Computed values

pair of neutral Ca and Nb atoms in vacuum, lowest-energy electronic solution found, vs. two non-interacting atoms by scalar-relativistic r²SCAN (remark: not checked against measurements) -> pair potential V(r) at r = 0.6 Å 842.2 eV, pair potential V(r) at r = 0.7 Å 513.0 eV, pair potential V(r) at r = 0.8 Å 316.1 eV, pair potential V(r) at r = 0.9 Å 194.8 eV, pair potential V(r) at r = 1 Å 124.5 eV, pair potential V(r) at r = 1.1 Å 80.91 eV
interface model of orthorhombic HfO$_{2}$(100) on a-SiO$_{2}$, O atom (bonded to 2 Si at 1.62 Å with an angle of 121°; 6.2 Å into the amorphous SiO2 from the interface) in a stack by r²SCAN ΔSCF on HSE06 geometries (remark: atoms' shifts narrowly missed their lab check; one small model of the interface; includes this model's interface dipole) -> O 1s core-level shift (CLS) from the average BE inside the orthorhombic HfO$_{2}$ layer 1.75 eV
bare Cu(111) slab, As atom (bonded to 3 H, and to Cu of the surface) of intact adsorbed AsH3, adsorption density 1.14 nm⁻² by r²SCAN+rVV10 -> d(As–H) 1.51 Å, length of the As-Cu bond to the substrate 2.36 Å, vertical distance above the highest heavy atom of the adsorbate-free surface 2.4 Å
the reaction Mo(CH3NCH2)(N(CH3)2)* → Mo(N(CH3)2)* + CH3NCH2* on Mo(110) by rev-vdW-DF2 (remark: this method puts whole depositions too far uphill) -> ΔE$_{rxn}$ (species adsorbed separately) 0.54 eV
4H-SiC (P63mc), Er on C's site, 4H polytype, quasi-cubic (k) C site, charge +3, Er relaxed off the site, like an interstitial beside a vacancy, no free-carrier scattering, 1e20 defects/cm³ by PBEsol (partly with r²SCAN force constants) + T-matrix and Boltzmann transport (remark: the same calculation in r2SCAN missed its lab check on dopants that give free carriers; the defect's scattering is probably a little low; from a small supercell, whose images affect the defect strongly; sensitive to a small gap between the defect's levels) -> in-plane (⊥ c) lattice thermal conductivity at 300 K 84.0 W/(m K), phonon thermal conductivity parallel to the c-axis at T = 300 K 85.0 W/(m K)
wz-Zn$_{0.67}$Mg$_{0.33}$O with Y and compensating vacancies on 4.17% and 2.08% of the cation lattice sites, respectively, fully relaxed Zn$_{29}$Mg$_{16}$Y$_{2}$O$_{48}$ supercell, one special quasi-random structure by DFT-LDA (remark: not checked against measurements) -> electromechanical coupling coefficient k_t² 16.3 %
the gas-phase reaction BHCl2 → BHCl + Cl by ωB97M(2)//PBE0-D3(BJ) (remark: not checked against measurements) -> enthalpy of bond dissociation at 298 K 511.5 kJ mol⁻¹
intermetallic LaNi$_{2}$Sn$_{2}$ (#129), crystal structure from r2SCAN by GGA-PBEsol -> ρλ along the a axis at constant λ 11.3 ×10⁻¹⁶ Ω m², ρ₀λ product along c (constant mean free path approximation) 16.8 ×10⁻¹⁶ Ω m², ρ×λ figure of merit (constant mean free path, from the isotropic average of the conductivity tensor) 12.7 ×10⁻¹⁶ Ω m²
pair of neutral Ni and Mo atoms in vacuum, in the lowest electronic state located by scalar-relativistic r²SCAN -> HOMO eigenvalue at an interatomic distance of 0.6 Å -4.54 eV, HOMO eigenvalue at an interatomic distance of 0.7 Å -4.31 eV, HOMO eigenvalue at an interatomic distance of 0.8 Å -4.33 eV, HOMO eigenvalue at an interatomic distance of 0.9 Å -4.38 eV, HOMO eigenvalue at an interatomic distance of 1 Å -4.41 eV, HOMO eigenvalue at an interatomic distance of 1.1 Å -4.36 eV
amorphous In-Zn oxide (In:Zn = 1:2), O atom (bonded to 1 In and 3 Zn at 1.93 to 2.27 Å), defect-free, quenched sample 2 by HSE06 on r²SCAN geometries (remark: such values missed their lab check; a learned potential made the glass) -> C_Q(¹⁷O) 2.32 MHz
the gas-phase dissociative ionization e⁻ + Rh(PF3)3 → Rh(PF3)2⁺ + PF3 + 2 e⁻ by r²SCAN-D4//ωB97X-D3(BJ) (remark: not checked against measurements) -> thermochemical threshold at 0 K 9.01 eV
*CH$_{2}$CHCH + *O → *CH$_{2}$CHC + *OH on Rh(111) by r²SCAN+rVV10//rev-vdW-DF2 (remark: the same calculation in rev-vdW-DF2 missed its lab check; the slab's lower magnetic state isn't used) -> activation energy relative to the separately adsorbed reactants 1.33 eV
Si$_{2}$CN$_{4}$ (#41), substitutional gallium on the silicon site by DD-RSH-CAM (remark: this method missed its lab check) -> (0/1-) acceptor level above the valence band 1.60 eV, (0/1-) acceptor level below the conduction band 5.87 eV
wurtzite Al$_{0.67}$Sc$_{0.33}$N(0001) capacitor with short-circuited Al(111) electrodes, 8 cation planes thick, ordered alloy with zigzag chains of the rarer cation, fcc Al strained to fit the film, abrupt single-domain model, with 1/3 F added for each outermost cation at its top interface, polarized away from the top interface, planes counted from the interface that the polarization points away from by r²SCAN+rVV10 (remark: not checked against measurements; an electrode reconstructed) -> layer-projected DOS at the Fermi energy, cation layer 7 0.0054 per eV per cation, layer-projected DOS at the Fermi energy, cation layer 8 0.035 per eV per cation
gas-phase ion-pair formation e⁻ + Ta(vinyl)Cl4 → TaCl4⁻ + C2H3⁺ + e⁻ by r²SCAN-D4//ωB97X-D3(BJ) (remark: not checked against measurements; a ground state's spin is unsure) -> thermochemical threshold at 0 K 9.70 eV
dissociative (e,2e) reaction of gas-phase ReCl$_{4}$ leading to neutral ReCl$_{3}$ and the Cl⁺ ion by r²SCAN-D4//ωB97X-D3(BJ) (remark: not checked against measurements) -> thermochemical threshold at 0 K 16.49 eV
amorphous In-Ga-Zn oxide (In:Ga:Zn = 4:1:1), In atom (bonded to 6 O; 2.89 Å from the defect) at interstitial H (charge -1; as H on metal; nearest metals In at 1.8 Å, In at 2.0 Å, In at 2.9 Å, In at 3.0 Å and Ga at 3.0 Å) by HSE06 on r²SCAN geometries (remark: such values missed their lab check, which had only other elements; a learned potential made the glass; usually not the lowest form at this charge) -> QCC C_Q for In-115 -186 MHz
CH$_{3}$OH* → CH$_{3}$O* + H* on the Si-terminated C54-TiSi$_{2}$(111) surface by rev-vdW-DF2 (remark: not checked against measurements) -> ΔE$_{rxn}$ (species adsorbed separately) -0.84 eV
sapphire (Al$_{2}$O$_{3}$), substitutional phosphorus on the oxygen site, charge-state-specific ground-state geometry by r²SCAN (remark: not checked against measurements) -> (0/1-) acceptor level above the valence band 3.68 eV, linear pressure coefficient of ε(0/-1) − E$_{VBM}$ 18 meV/GPa, pressure coefficient of the energy separation from the (0/-1) level up to the CBM 32 meV/GPa
InGaZnO$_{4}$ in the amorphous state, Ga atom (neighbours O at 1.83, 1.83, 1.97 and 2.23 Å; H at 1.70 Å; nearest metal In at 2.94 Å; 1.7 Å from the defect) at an O vacancy holding one H (charge +1; as H on metal; the missing O was bonded to 2 In and 1 Ga; nearest metals Ga at 1.9 Å, In at 2.1 Å, In at 2.7 Å, In at 3.5 Å and In at 3.6 Å) by r²SCAN (remark: not checked against measurements; a learned potential made the glass; without the cell's charged background, about 0.2 eV higher per unit of positive charge; with the core hole its sign may differ) -> initial-state ΔBE(Ga 1s) vs. the Ga mean in the defect-free film 0.32 eV, initial-state gallium 1s core-electron binding energy minus that of the same atom without the defect 0.49 eV
a-In–Ga–Zn–O with cation ratio In:Ga:Zn = 4:2:3, O atom (bonded to 3 In and 1 Zn at 2.01 to 2.33 Å), quenched sample no. 1, free of defects by r²SCAN (remark: such values missed their lab check; a learned potential made the glass) -> C_Q(¹⁷O) 2.57 MHz, EFG tensor asymmetry 0.82
gaseous GaMe2(NiPr2), name: (diisopropylamido)dimethylgallium by B2GP-PLYP-D3(BJ)//ωB97X-D3(BJ) (remark: not checked against measurements) -> adiabatic ionization energy 7.01 eV
Ta2N (P-31m), Al on Ta's site, rich limits set by the pure elements or spontaneous vacancies, ignoring other compounds by PBEsol on r²SCAN geometries (remark: not checked against measurements) -> Al impurity formation energy in the Ta-rich limit, referenced to bulk Al 1.37 eV, Al impurity formation energy in the N-rich limit, referenced to bulk Al -0.21 eV
Al(NH$_{2}$)$_{2}$⁻ + NH$_{2}$ channel of dissociative attachment to Al(NH$_{2}$)$_{3}$ in the gas phase by r²SCAN-D4//ωB97X-D3(BJ) (remark: not checked against measurements) -> thermochemical threshold at 0 K 3.45 eV
gas-phase reaction NbCl5 + SiH4 → NbHCl4 + SiH3Cl by ωB97M(2)//PBE0-D3(BJ) (remark: not checked against measurements) -> molar enthalpy of reaction, Δ_rH_m, at 298 K 23.5 kJ mol⁻¹
rutile TiO$_{2}$ supercell (12 formula units) containing 1 oxygen vacancy and 1 Ba substituting for Ti, configuration: lowest energy found, geometry: stress-free, space group: P1, axes: ideal rutile with a ≤ b, single domain, 0 K, fixed strain by DFT-LDA (remark: the same calculation in r2SCAN+rVV10 missed its lab check; the rutile cell is probably only metastable; the rutile cell is partly reconstructed; the rutile cell can't hold a distortion that may lower it; the cell is polar, so this may be a frozen ferroelectric's response; undoped rutile TiO2 comes out much too soft) -> smallest principal static dielectric constant ε$_{s}$,min 55.8, intermediate principal component of the diagonalized static dielectric tensor 64.3, ε$_{static}$ (largest eigenvalue) 122
amorphous HfO$_{2}$ surface with OH at an areal density of 6.7 nm⁻², surface Hf atom (bonded to 6 O, and to 2 O of the adsorbate; 3.1 Å below the adsorbate-free surface's top heavy atom) beside reacted CF3COOH (split into C2F3O2 (on Hf) and H (on O)), adsorption density 0.84 nm⁻² by PBEsol ΔSCF on r²SCAN+rVV10 geometries (remark: its lab check passed, but had no case like this; one small patch, and a learned potential made the glass; other products may be lower; less sure for a transition metal in a compound) -> ΔE$_{B}$(Hf 4f7/2) relative to the substrate line 0.44 eV
the transition state of the gas-phase insertion MoOCl3 + SiH2 → MoO(SiH2Cl)Cl2, doublet path, step 2 of 2 by ωB97X-D3(BJ) -> Mo-Cl internuclear distance for the bond broken in going from reactants to products 2.82 Å, MBO(Mo–Cl) for the bond broken during the reaction 0.31, Mo-Si internuclear distance for the bond formed in going from reactants to products 2.46 Å, molybdenum-silicon bond order from Mayer analysis for the bond that the reaction forms 0.95, Si-Cl internuclear distance for the bond formed in going from reactants to products 2.11 Å, silicon-chlorine bond order from Mayer analysis for the bond that the reaction forms 0.96
(001) TiO$_{2}$/ZrO$_{2}$ SL (anatase), alternating 2 and 2 cation layers, stress-free, space group P21/m, axes of the ideal anatase cell with a ≤ b by r²SCAN+rVV10 (remark: this method missed its lab check) -> soft phonon frequency for polarization along a 51 cm⁻¹, soft TO mode frequency for E ∥ b 168 cm⁻¹, soft-mode frequency (E ∥ c) 303 cm⁻¹, soft-mode share of the a-axis lattice permittivity 0.19, relative weight of the soft mode in the phonon part of the permittivity (E ∥ b) 0.11, fractional soft-mode contribution to ε$_{ion}$ along c 0.10
a-WO$_{3}$ surface (4.1 OH nm⁻²) representing the native oxide of tungsten, reaction O-[C3H9Si]* + HfCl4 → O-HfCl3* + [C3H9Si]Cl at a full inhibitor layer of (dimethylamino)trimethylsilane (bound by SiMe3(NMe2) + H* → SiC3H9* + C2H7N; 2.7 per nm²), 1.46 nm² supercell, gas pressure 10 Pa by transition-state theory on optB88-vdW//r²SCAN+rVV10 (remark: not checked against measurements; from a constrained structure, not a true saddle; one patch of a glass that a learned potential made; with estimated vibrations) -> lg(r$_{net}$ / s⁻¹) per site, competing pathways excluded, T = 150 °C -20.4, lg(r$_{net}$ / s⁻¹) per site, competing pathways excluded, T = 250 °C -16.7, lg(r$_{net}$ / s⁻¹) per site, competing pathways excluded, T = 350 °C -14.1
amorphous indium gallium oxide with an atomic In:Ga ratio of 1:1, In atom (bonded to 5 O; to 6 O without the defect; 2.39 Å from the defect) at an O vacancy (charge +2; the missing O was bonded to 2 In and 1 Ga; nearest metals In at 2.2 Å, In at 2.4 Å, Ga at 2.8 Å, Ga at 3.1 Å and Ga at 3.4 Å) by HSE06 on r²SCAN geometries (remark: such values missed their lab check, which had only other elements; a learned potential made the glass; includes a lasting rearrangement of the glass) -> QCC C_Q for In-115 -456 MHz
AlN (P63mc), ordered alloy with Si on 1 of 8 N sites, wurtzite structure, neutral Al8N7Si cell of symmetry P3m1, in tension along [0001], other stresses relaxed by r²SCAN (remark: run without spin, though a magnetic state lies lower at the highest stress) -> σ$_{true}$ (tension, ε = 10.4%) 25.5 GPa, σ$_{true}$ (tension, ε = 10.7%) 25.4 GPa, σ$_{true}$ (tension, ε = 11%) 25.0 GPa